Formula  Space group  Case  Functional  Remark  Formation enthalpy [eV per atom]
AlGaO$_{3}$  R-3  -  DFT-PBE  -  -2.38
Mo$_{2}$Si$_{8}$TaW  Pmmm  -  DFT (LDA)  doubtful: it includes the strain energy of another functional's geometry  -0.52
NbW3S4Se4  Cm  -  r2SCAN+D3(BJ)  -  -0.87
VS$_{2}$ (vanadium(IV) sulfide)  P-3m1  ultrathin sheet, 1-layer  DFT (LDA)  doubtful: it includes the strain energy of another functional's geometry  -1.01
NbS$_{2}$Se$_{2}$W  Pm  -  DFT-PBEsol  doubtful: it includes the strain energy of another functional's geometry  -0.91
InO$_{3}$Sc  R3c  -  MACE-MPA-0 (machine-learned potential)  -  -2.68
ordered HfGe$_{0.5}$Si$_{0.5}$O$_{4}$  C2/m  -  DFT-PBEsol  doubtful: it includes the strain energy of another functional's geometry  -2.85
AsNiP  Pca2$_{1}$  -  DFT (LDA)  doubtful: it includes the strain energy of another functional's geometry  -0.35